First-principles data

When Ge4SSeTe2 (space group #160) is calculated with HISS, the theoretical minimum direct band gap is 1.119 eV.
When phosphorus(III) fluoride (space group #40) is calculated with rVV10, the theoretical minimum direct band gap is 5.703 eV.
When β-trigermanium tetranitride (space group #176) is calculated with HSE, the theoretical minimum direct band gap is 3.837 eV.
We ran GGA-PBEsol on GaGeAs (space group #166) (remark: doubtful: the gap is so narrow that the bands may be crossed or inverted) and found that its theoretical minimum direct band gap is 0.051 eV.